First-principles data

Q: What does RPBE//rev-vdW-DF2 give for the reaction of adsorbed RuCl2(CO)3 with adsorbed AlH2 to form adsorbed RuCl(CO)3 and AlH2Cl on Ru(0001) (remark: this method puts whole depositions too far uphill)?
A: The ΔEr (each adsorbed species calculated separately) is -1.28 eV.